DFT results

bare RuAl(110) surface, C atom (in C8H10O2Ru; bonded to 3 H and C; one of 2 alike) of reacted tricarbonyl(2,3-dimethylbutadiene)ruthenium (split into C8H10O2Ru (on Al and Ru) and CO (on Ru)), coverage 1.00 × 10¹⁴ cm⁻² / r2SCAN ΔSCF on r2SCAN+rVV10 geometries (remark: not checked against measurements; other products may be lower; a charge-transfer final state, so the main line may lie higher) / core-level C 1s binding-energy shift (relative to C bonded to 3 H and C in gaseous Ru(dmbd)(CO)3, after adding the adsorbate-free surface's work function) -1.52 eV / final-state (screening) part of the C 1s shift (relative to C bonded to 3 H and C in gaseous Ru(dmbd)(CO)3, after adding the adsorbate-free surface's work function) -1.49 eV
bare Ru(0001) slab, C atom (in C10H9Ru; bonded to H, 2 C and Ru; one of 7 alike) of the adsorbed product of the step RuCp2 → C10H9Ru* + H* (RuCp2 dissociates at a C-H bond of a ring), coverage 0.99 × 10¹⁴ cm⁻² / RPBE ΔSCF on r2SCAN+rVV10 geometries (remark: not checked against measurements; the product may have lower forms; the hole is probably overscreened in this small cell; a charge-transfer final state, so the main line may lie higher) / vacuum-referenced C 1s binding-energy shift (work function of the adsorbate-free surface added) vs. C bonded to H, 2 C and Ru in gas-phase bis(cyclopentadienyl)ruthenium -0.26 eV